First-principles data

## tetragonal Si3Ge(112) [diamond structure (110)]/cubic CoAl2O4(110)
r2SCAN+rVV10 with HSE06 band edges results
valence band step from CoAl2O4 to Si3Ge: 2.44 eV
conduction band step from CoAl2O4 to Si3Ge: -1.82 eV

## tetragonal BaAl2Te4(100)/hexagonal CaAgP(10-10)
r2SCAN+rVV10 with HSE06 band edges results
valence band step from CaAgP to BaAl2Te4: -1.47 eV
conduction band step from CaAgP to BaAl2Te4: 0.40 eV

## rhombohedral InSe(0001)/tetragonal SrWO4(112)
r2SCAN+rVV10 with HSE06 band edges results
valence band step from SrWO4 to InSe: 2.58 eV
conduction band step from SrWO4 to InSe: -2.24 eV

## tetragonal SrTiN2(001)/pyrochlore La2Sn2O7(100)
r2SCAN+rVV10 with HSE06 band edges results
valence band step from La2Sn2O7 to SrTiN2: 1.71 eV
conduction band step from La2Sn2O7 to SrTiN2: -0.82 eV

## zinc-blende AlSb(110)/chalcopyrite CuInTe2(110)
r2SCAN+rVV10 with HSE06 band edges results
valence band step from CuInTe2 to AlSb: -0.06 eV

## palmierite-type Sr3V2O8(01-12)/cubic MgS(100)
r2SCAN+rVV10 with HSE06 band edges results
valence band step from MgS to Sr3V2O8: -2.65 eV
conduction band step from MgS to Sr3V2O8: -1.25 eV

## orthorhombic In4Se3(100)/cubic SrTiO3(100)
r2SCAN+rVV10 with HSE06 band edges results
valence band step from SrTiO3 to In4Se3: 2.08 eV
conduction band step from SrTiO3 to In4Se3: -0.63 eV

## Fd-3m Lu2Sn2O7(110) on F-43m VFeSb(110)
r2SCAN+rVV10 with HSE06 band edges results
valence band step from VFeSb to Lu2Sn2O7: -1.74 eV
conduction band step from VFeSb to Lu2Sn2O7: 1.27 eV

## hexagonal InN(11-20)/zinc-blende AlSb(110)
r2SCAN+rVV10 with HSE06 band edges results
valence band step from AlSb to InN: -1.10 eV
conduction band step from AlSb to InN: -1.97 eV

## monoclinic Ga2O3(100)/orthorhombic Li2PdO2(001)
r2SCAN+rVV10 with HSE06 band edges results
valence band step from Li2PdO2 to Ga2O3: -1.60 eV
conduction band step from Li2PdO2 to Ga2O3: -0.68 eV

## triclinic HfZrO4(001) [baddeleyite (001)]/orthorhombic TlAgTe(100)
r2SCAN+rVV10 with HSE06 band edges results
valence band step from TlAgTe to HfZrO4: -3.09 eV
conduction band step from TlAgTe to HfZrO4: 1.40 eV

## P-3m1 MgAl2C2(10-11) on F-43m SiGe(110)
r2SCAN+rVV10 with HSE06 band edges results
valence band step from SiGe to MgAl2C2: -0.36 eV
conduction band step from SiGe to MgAl2C2: 1.16 eV

## trigonal Si3N4(10-10)/perovskite YScO3(001)
r2SCAN+rVV10 with HSE06 band edges results
valence band step from YScO3 to Si3N4: 1.83 eV
conduction band step from YScO3 to Si3N4: 1.67 eV

## P-3m1 La2O3(0001) on P21/m Zn3Mo2O9(001)
r2SCAN+rVV10 with HSE06 band edges results
valence band step from Zn3Mo2O9 to La2O3: 0.32 eV
conduction band step from Zn3Mo2O9 to La2O3: 1.19 eV

## cubic InAs(110)/tetragonal Dy2O2Te(103)
r2SCAN+rVV10 with HSE06 band edges results
remark: 4f levels left out
valence band step from Dy2O2Te to InAs: 0.33 eV
conduction band step from Dy2O2Te to InAs: -1.05 eV

## spinel ZnRh2O4(110)/cubic CdSe(110)
r2SCAN+rVV10 with HSE06 band edges results
valence band step from CdSe to ZnRh2O4: 0.05 eV
conduction band step from CdSe to ZnRh2O4: 1.59 eV

## orthorhombic La2TiO5(001)/rhombohedral NdAlO3(10-14)
r2SCAN+rVV10 with HSE06 band edges results
remark: 4f levels left out
valence band step from NdAlO3 to La2TiO5: 0.35 eV
conduction band step from NdAlO3 to La2TiO5: -0.23 eV

## monoclinic ZrO2(110)/orthorhombic BaSiO3(001)
r2SCAN+rVV10 with HSE06 band edges results
valence band step from BaSiO3 to ZrO2: 1.18 eV
conduction band step from BaSiO3 to ZrO2: -0.08 eV

## tetragonal KAgO(110)/TiO2(101) [P4_2/mnm]
r2SCAN+rVV10 with HSE06 band edges results
valence band step from TiO2 to KAgO: -0.44 eV
conduction band step from TiO2 to KAgO: -0.85 eV

## orthorhombic CaNb2O4(100)/cubic PbS(100)
r2SCAN+rVV10 with HSE06 band edges results
valence band step from PbS to CaNb2O4: 0.34 eV

## tetragonal AlInP2(100) [zincblende (110)]/tetragonal InGaAs2(112) [zincblende (110)], coincidence cell 3
r2SCAN+rVV10 with HSE06 band edges results
remark: not checked against measurements
valence band step from InGaAs2 to AlInP2: -0.85 eV
conduction band step from InGaAs2 to AlInP2: 0.78 eV

## tetragonal AlInAs2(112) [zincblende (110)]/tetragonal ZnSnP2(110), coincidence cell 4
r2SCAN+rVV10 with HSE06 band edges results
remark: not checked against measurements
valence band step from ZnSnP2 to AlInAs2: 0.24 eV
conduction band step from ZnSnP2 to AlInAs2: -0.08 eV

## tetragonal AlGaAs2(112) [zincblende (110)]/antiperovskite Na3OCl(110)
r2SCAN+rVV10 with HSE06 band edges results
valence band step from Na3OCl to AlGaAs2: -0.45 eV
conduction band step from Na3OCl to AlGaAs2: -2.36 eV

## Ia-3 In2O3(110) on F-43m BeTe(110)
r2SCAN+rVV10 with HSE06 band edges results
valence band step from BeTe to In2O3: -2.95 eV
conduction band step from BeTe to In2O3: -2.73 eV